Computed values

- CuV3(PO4)6 in R3: r2SCAN net magnetic moment 0.00 μB/atom
- Cr2RhPt in I-4m2: r2SCAN net magnetic moment 0.00 μB/atom
- Na3CeTi2Se6 in C2/m: r2SCAN net magnetic moment 0.25 μB/atom
- KCuRhF6 in Imma: r2SCAN net magnetic moment 0.00 μB/atom